Computed values

compound  symmetry  method  remark  result
SrAgScS<sub>3</sub>  P2<sub>1</sub>/m  HSE06+SOC  -  undoped Seebeck coefficient (best conducting, 900 K) 0 μV/K
LaPdAs  P63/mmc  HSE06+SOC  -  undoped Seebeck coefficient (300 K) -9 μV/K; undoped Seebeck coefficient (900 K) 5 μV/K
Pd2Sb  Cmc21  HSE06+SOC  -  undoped Seebeck coefficient (c, 900 K) -7 μV/K
Y<sub>3</sub>CuGeSe<sub>7</sub>  P6<sub>3</sub>  r2SCAN+SOC  -  undoped Seebeck coefficient (a, 600 K) -59 μV/K; undoped Seebeck coefficient (c, 600 K) -1132 μV/K
Sr<sub>3</sub>Ag<sub>2</sub>Sc<sub>2</sub>O<sub>5</sub>S<sub>2</sub>  I4/mmm  r2SCAN+SOC  -  undoped Seebeck coefficient (a, 900 K) -395 μV/K; undoped Seebeck coefficient (c, 900 K) -1057 μV/K
AgP3S6  P2/c  r2SCAN+SOC  -  undoped Seebeck coefficient (900 K) -129 μV/K
Cu2HfTe3  C2/m  HSE06+SOC  -  undoped Seebeck coefficient (best conducting, 900 K) -12 μV/K
Bi3AsSe3  P21/m  r2SCAN+SOC  The undoped crystal's own electrons and holes change the coefficient by 10 μV/K or more up to 10¹⁹ per cm³ at 300 K, up to 10²⁰ at 600 K and up to 10²⁰ at 900 K, and the second set's often at heavier doping and lower temperature too. Those values, of which some even have their sign reversed, hang on the gap, and on giving electrons and holes the same relaxation time. r2SCAN usually makes a gap too narrow. HSE06 gives these bands a gap of 0.04 eV  undoped Seebeck coefficient (third, 600 K) 101 μV/K
BaSrMgP<sub>2</sub>  Cmc2<sub>1</sub>  r2SCAN+SOC  -  undoped Seebeck coefficient (600 K) -452 μV/K
SrCaZnAsP  Cmc2<sub>1</sub>  HSE06+SOC  -  undoped Seebeck coefficient (600 K) -293 μV/K
Sr2MgP2  Cmc21  HSE06+SOC  -  undoped Seebeck coefficient (900 K) -579 μV/K
BaIrIn<sub>4</sub>  Pmma  r2SCAN+SOC  The undoped crystal's own electrons and holes change the coefficient by 10 μV/K or more up to 10²⁰ per cm³ at 300 K, up to 10²¹ at 600 K and up to 10²¹ at 900 K, and the second set's often at heavier doping and lower temperature too. Those values hang on the overlap, and on giving electrons and holes the same relaxation time. HSE06 gives these bands no gap  undoped Seebeck coefficient (c, 300 K) 5 μV/K
Ca<sub>4</sub>SbAsO  I4mm  r2SCAN+SOC  -  undoped Seebeck coefficient (600 K) -304 μV/K
AgHgSbSe2  P21/m  r2SCAN+SOC  The undoped crystal's own electrons and holes change the coefficient by 10 μV/K or more up to 10¹⁸ per cm³ at 300 K, up to 10¹⁹ at 600 K and up to 10²⁰ at 900 K, and the second set's often at heavier doping and lower temperature too. Those values, of which some even have their sign reversed, hang on the gap, and on giving electrons and holes the same relaxation time. r2SCAN usually makes a gap too narrow. HSE06 gives these bands a gap of 0.33 eV  undoped Seebeck coefficient (300 K) -58 μV/K
4H-germanium  P6<sub>3</sub>/mmc  HSE06+SOC  -  undoped Seebeck coefficient (a, 300 K) -564 μV/K; undoped Seebeck coefficient (a, 600 K) -364 μV/K; undoped Seebeck coefficient (a, 900 K) -284 μV/K; undoped Seebeck coefficient (c, 600 K) 15 μV/K; undoped Seebeck coefficient (c, 900 K) -136 μV/K
Bi<sub>2</sub>Ge<sub>3</sub>Te<sub>6</sub>  R3m  r2SCAN+SOC  The undoped crystal's own electrons and holes change the coefficient by 10 μV/K or more up to 10²⁰ per cm³ at 300 K, up to 10²⁰ at 600 K and up to 10²⁰ at 900 K, and the second set's often at heavier doping and lower temperature too. Those values, of which some even have their sign reversed, hang on the overlap, and on giving electrons and holes the same relaxation time. r2SCAN can close a real gap. HSE06 gives these bands no gap  undoped Seebeck coefficient (a, 300 K) 4 μV/K; undoped Seebeck coefficient (a, 600 K) -14 μV/K; undoped Seebeck coefficient (a, 900 K) -16 μV/K; undoped Seebeck coefficient (c, 300 K) -59 μV/K; undoped Seebeck coefficient (c, 600 K) -52 μV/K; undoped Seebeck coefficient (c, 900 K) -43 μV/K
half-Heusler TaCoSn  -  HSE06+SOC  -  undoped Seebeck coefficient (900 K) -214 μV/K
SrAgP  P6<sub>3</sub>/mmc  r2SCAN+SOC  The undoped crystal's own electrons and holes change the coefficient by 10 μV/K or more up to 10¹⁸ per cm³ at 600 K and up to 10¹⁹ at 900 K, and the second set's often at heavier doping and lower temperature too. Those values hang on the gap, and on giving electrons and holes the same relaxation time. r2SCAN usually makes a gap too narrow. HSE06 gives these bands a gap of 0.89 eV  undoped Seebeck coefficient (c, 300 K) 341 μV/K; undoped Seebeck coefficient (c, 600 K) 164 μV/K
BaAgTeF  P4/nmm  r2SCAN+SOC  -  undoped Seebeck coefficient (a, 900 K) -166 μV/K; undoped Seebeck coefficient (c, 900 K) -1236 μV/K
Ba<sub>2</sub>GeSe<sub>4</sub>  P2<sub>1</sub>/m  r2SCAN+SOC  -  undoped Seebeck coefficient (third, 900 K) 2 μV/K
Li<sub>2</sub>La<sub>2</sub>Si<sub>3</sub>  Cmcm  r2SCAN+SOC  The undoped crystal's own electrons and holes change the coefficient by 10 μV/K or more up to 10²⁰ per cm³ at 300 K, up to 10²¹ at 600 K and up to 10²¹ at 900 K, and the second set's often at heavier doping and lower temperature too. Those values, of which some even have their sign reversed, hang on the overlap, and on giving electrons and holes the same relaxation time. r2SCAN can close a real gap  undoped Seebeck coefficient (a, 300 K) -18 μV/K; undoped Seebeck coefficient (b, 300 K) 0 μV/K; undoped Seebeck coefficient (b, 600 K) -3 μV/K
PrTeCl  P4/nmm  hybrid DFT (HSE06)  -  undoped Seebeck coefficient (a, 600 K) 28 μV/K; undoped Seebeck coefficient (a, 900 K) -24 μV/K
ScSnSe3  Cmc21  r2SCAN+SOC  The undoped crystal's own electrons and holes change the coefficient by 10 μV/K or more up to 10²¹ per cm³ at 300 K, up to 10²¹ at 600 K and up to 10²¹ at 900 K, and the second set's often at heavier doping and lower temperature too. Those values, of which some even have their sign reversed, hang on the overlap, and on giving electrons and holes the same relaxation time. r2SCAN can close a real gap. HSE06 gives these bands no gap  undoped Seebeck coefficient (a, 900 K) 4 μV/K
CaBiCuS<sub>3</sub>  P2<sub>1</sub>/m  HSE06+SOC  -  undoped Seebeck coefficient (best conducting, 900 K) -24 μV/K